MgB2ZrO6 (space group R-3, #148), -0.75% isotropic strain within the (0001) plane / GLLB-SC / hole effective mass (harmonic mean over directions) 2.305 mₑ
Th2N2BrCl (space group P21/m, #11), +1.5% isotropic strain within the (001) plane / PBEsol (remark: doubtful) / hole effective mass (harmonic mean over directions) 1.113 mₑ
Ag2LiScCl6 (space group Fm-3m, #225) / LDA / hole effective mass (harmonic mean over directions) 1.182 mₑ
matlockite-type BaFCl (space group P4/nmm, #129), +1% uniaxial deformation along [110], cell otherwise fixed / PBE / hole effective mass (harmonic mean over directions) 1.733 mₑ / strain energy Es 0.437 meV per atom / axial stress under uniaxial loading (tensile positive) 0.628 GPa
CuBiOCl2 (space group Cmcm, #63) / r2SCAN+D3(BJ) (remark: doubtful) / hole effective mass (harmonic mean over directions) 2.342 mₑ
monoclinic AlNbO4 (space group C2/m) / r2SCAN (remark: doubtful) / hole effective mass (harmonic mean over directions) 3.073 mₑ
rock-salt KBr (space group Fm-3m), at 1 GPa / LDA / hole effective mass (harmonic mean over directions) 1.005 mₑ
LaBiGa2O6 (space group P4/mmm) / RPBE (remark: doubtful) / hole effective mass (harmonic mean over directions) 1.344 mₑ
MoSeTe (space group P-6m2, #187) / LDA (remark: doubtful) / hole effective mass (harmonic mean over directions) 0.979 mₑ
Al2BN3 (space group P3m1), at 4 GPa / mBJ / hole effective mass (harmonic mean over directions) 0.899 mₑ
Na2FeO3 (space group Cmc21, #36) / revTPSS / hole effective mass (harmonic mean over directions) 2.012 mₑ / maximum atom-resolved spin moment 2.744 μ_B
W3MoSe8 (space group Pmm2, #25) / GFN1-xTB (tight binding) / hole effective mass (harmonic mean over directions) 0.760 mₑ
InAlO3 (space group Cm, #8) / PBEsol (remark: doubtful) / hole effective mass (harmonic mean over directions) 2.636 mₑ
Mg2TiGeO6 (space group R3, #146) / RPBE (remark: doubtful) / hole effective mass (harmonic mean over directions) 4.508 mₑ
Cs4Ti2S5 (space group Cm, #8) / PBEsol (remark: doubtful) / hole effective mass (harmonic mean over directions) 9.140 mₑ / maximum atom-resolved spin moment 0.090 μ_B
In4Ga4P5As3 (space group P1, #1) / LDA / hole effective mass (harmonic mean over directions) 0.107 mₑ